Computed values

- Mg2AuInS4 in I-42m, No. 121: PET-MAD-S 1.6 (machine-learned potential) (remark: without LO-TO splitting) highest phonon wavenumber at q = 0 (without LO–TO splitting) 346 1/cm